DFT results

compound & symmetry & system & method & result \\
\hline
La$_{2}$SrP(11$\bar{2}$0) surface & R3m & 4.1 Å film & DFT (PBEsol) & mean density of states in a window of roughly ±0.2 eV centred on E$_{F}$ 1.707 states/eV per atom \\
TiMg(101) surface & P4/nmm & 13.7 Å film & hybrid DFT (HSE06) & mean density of states in a window of roughly ±0.2 eV centred on E$_{F}$ 0.361 states/eV per atom \\
MnFeCoNi & I-4m2 & (100) surface, 5.2 Å film & DFT (PBEsol) & mean density of states in a window of roughly ±0.2 eV centred on E$_{F}$ 1.401 states/eV per atom; spin polarisation in the vicinity of the Fermi level -46.67 %; maximum atom-resolved spin moment 3.648 μB \\
Ga$_{5}$Sr & P6/mmm & - & hybrid DFT (HSE06) & mean density of states in a window of roughly ±0.2 eV centred on E$_{F}$ 0.375 states/eV per atom \\
GaCoZr$_{2}$ & P2$_{1}$/m & - & r2SCAN+rVV10 & mean density of states in a window of roughly ±0.2 eV centred on E$_{F}$ 0.696 states/eV per atom \\
InRh$_{2}$Pu$_{2}$(100) surface & P4/mbm & 11.1 Å film & DFT (r2SCAN) & mean density of states in a window of roughly ±0.2 eV centred on E$_{F}$ 1.213 states/eV per atom; spin polarisation in the vicinity of the Fermi level 58.69 %; maximum atom-resolved spin moment 4.891 μB \\
Ru$_{2}$Mo & - & (0001) slab, about 13 Å thick, with Co for the outermost Ru & DFT (PBEsol) & mean density of states in a window of roughly ±0.2 eV centred on E$_{F}$ 1.128 states/eV per atom; spin polarisation in the vicinity of the Fermi level -16.38 %; maximum atom-resolved spin moment 0.821 μB \\
RuK$_{2}$Br$_{6}$(001) surface & C2/m & 11.8 Å film & DFT (PBEsol) & mean density of states in a window of roughly ±0.2 eV centred on E$_{F}$ 0.592 states/eV per atom; spin polarisation in the vicinity of the Fermi level -99.74 %; maximum atom-resolved spin moment 1.328 μB \\